At the DFT (r2SCAN) level, the (010) face of Cu8MnAl7O16 (C2/m) shows a surface energy of 1.3 J/m2.

According to DFT (r2SCAN), the (10-14) face of Y4TeS2 (R-3m) has a surface energy of 0.8 J/m2.

At the DFT (r2SCAN) level, the (211) surface of LaAl12 (I4/mmm) shows a surface energy of 1.0 J/m2.

According to DFT (r2SCAN), the (100) face of Sc3BC3 (C2/m) has a surface energy of 1.2 J/m2.

According to r2SCAN+rVV10, the (111) face of ZrSnO4 (P2/c) has a surface energy of 1.5 J/m2.

According to DFT (r2SCAN), the (111) face of La9Ni5O19 (Fmm2) (remark: may be polar) has a surface energy of 1.1 J/m2.

According to DFT (r2SCAN), the (100) face of Ru2WSi (I4/mmm) (remark: perhaps lowered by a distortion) has a surface energy of 1.5 J/m2.

According to DFT (r2SCAN), the (100) face of Fe3Pd13 (P4/mmm) has a surface energy of 1.8 J/m2.

According to r2SCAN+rVV10, the (001) surface of Hf2Zr2O (P4/mmm) has a surface energy of 1.9 J/m2.

At the DFT (r2SCAN) level, the (21-34) surface of Mg3TeO6 (R-3) shows a surface energy of 1.5 J/m2.

According to r2SCAN+rVV10, the (01-15) face of Na2Pb2S3 (R-3m) has a surface energy of 0.4 J/m2.

At the DFT (r2SCAN) level, the (150) surface of Hf3ZnO (Cmcm) shows a surface energy of 1.8 J/m2.

According to DFT (r2SCAN), the (11-23) surface of Hf6ON (R-3) has a surface energy of 2.1 J/m2.

According to DFT (r2SCAN), the (100) face of RbPd4S2 (P4_2/mnm) has a surface energy of 0.5 J/m2.

According to DFT (r2SCAN), the (112) face of Cu9SbAs2S12 (I-42m) has a surface energy of 0.4 J/m2.

At the DFT (r2SCAN) level, the (11-20) face of Ni2Al (P-3m1) (NSP calculation) shows a surface energy of 2.1 J/m2.

According to DFT (r2SCAN), the (001) surface of Hf3As (C2/c) has a surface energy of 1.8 J/m2.

At the r2SCAN+rVV10 level, the (110) surface of Mg2Cd3Se5 (Cmc21) shows a surface energy of 0.5 J/m2.

At the DFT (r2SCAN) level, the (10-10) surface of Zr3SnN2 (P63/mmc) shows a surface energy of 1.5 J/m2.

At the r2SCAN+D4 level, the (0001) face of Ge2Te3 (P-31m) shows a surface energy of 0.1 J/m2.

At the DFT (r2SCAN) level, the (11-3) face of La8Ag7AuO16 (P-1) shows a surface energy of 0.6 J/m2.

At the DFT (r2SCAN) level, the (010) face of ZnScAlO4 (Cmcm) shows a surface energy of 1.4 J/m2.

According to DFT (r2SCAN), the (213) face of AgCu2PSe4 (I-42m) (remark: may be polar) has a surface energy of 0.4 J/m2.

At the DFT (r2SCAN) level, the (10-14) surface of Hf2Zr3N4 (P-3m1) shows a surface energy of 1.8 J/m2.

According to DFT (r2SCAN), the (001) face of Ba2Ta5O9 (P4/mmm) has a surface energy of 1.1 J/m2.

At the DFT (r2SCAN) level, the (112) face of Mn3Si4 (I4/mmm) shows a surface energy of 1.5 J/m2.

According to DFT (r2SCAN), the (11-22) face of Mg5NbRh6 (P-3m1) has a surface energy of 2.0 J/m2.

At the r2SCAN+rVV10 level, the (120) surface of Sb2TeS5 (Pmmn) (remark: perhaps lowered by a distortion) shows a surface energy of 0.3 J/m2.

According to DFT (r2SCAN), the (211) face of RhPt3Si8 (Pm-3m) has a surface energy of 1.3 J/m2.

According to DFT (r2SCAN), the (011) face of Bi2Si2O7 (P2_1/c) (remark: perhaps lowered by a distortion) has a surface energy of 0.6 J/m2.

At the r2SCAN+rVV10 level, the (11-22) face of K3Bi2I6Br3 (P-3m1) (remark: perhaps lowered by a distortion) shows a surface energy of 0.2 J/m2.

According to r2SCAN+rVV10, the (201) surface of Si2H2S3 (P-421c) has a surface energy of 0.1 J/m2.